According to MACE-MPA-0 (machine-learned potential), Zr₃S₅Te (space group P31m) (remark: doubtful: it includes the strain energy of another functional's geometry) has a formation energy of -1.40 eV per atom.
According to rev-vdW-DF2, ordered Ba₀.₅Sr₁.₅Au₂Sn (space group C2) (remark: doubtful: it includes the strain energy of another functional's geometry) has a formation energy of -0.73 eV per atom.
At the DFT (r2SCAN) level, ordered PbGe₀.₇₅Sn₀.₂₅ (space group Cm) shows a formation energy of 0.28 eV per atom.
At the DFT (r2SCAN) level, VRuPdAu (space group Pmmm) (remark: doubtful) shows a formation energy of -0.07 eV per atom.